tetragonal Cu2Ge2Tm (No. 139) | DFT (r2SCAN) | bulk modulus: 115 GPa
tetragonal Co2Ge2Th (No. 139) | DFT (r2SCAN) | bulk modulus: 143 GPa
rhombohedral Ge2Se3 (No. 166) | r2SCAN+rVV10 | bulk modulus: 40 GPa
Mn6Rh5Ga (Cmmm) | DFT (r2SCAN) | bulk modulus: 159 GPa
monoclinic Cd3Hg2S4Se (No. 8) | r2SCAN+rVV10 | bulk modulus: 61 GPa
monoclinic Cu2SiS3 (Cc) | DFT (r2SCAN) | bulk modulus: 89 GPa
trigonal SbTe (No. 164) | r2SCAN+D4 | bulk modulus: 30 GPa
orthorhombic Co2Hf3In3 (No. 63) | DFT (r2SCAN) | bulk modulus: 95 GPa